Compound, Space group, System, Theory, Result
Al₄Co₆VMn, I4/mmm, -, PET-OMat-S (machine-learned potential), incompressibility 175 GPa
AgCuY₂C, P4/mmm, -, DFT-PBEsol, density of states within about 0.2 eV of the Fermi energy 0.743 states/eV per atom; Hill shear modulus 45.63 GPa; Young's modulus E in the Hill approximation 119.1 GPa; C11 193.0 GPa; C12 45.14 GPa; C13 55.77 GPa
CNH₆F, R3m, "biaxially strained by +1.5% in the (0001) plane, cell otherwise fixed", rVV10, E(ε) − E(0) 0.772 meV/atom; average in-plane stress (σ_xx + σ_yy)/2 (tensile > 0) 0.962 GPa
SnMgF₆, Fm3̄m, -, DFT-PBEsol, V/N 15.4 Å³ per atom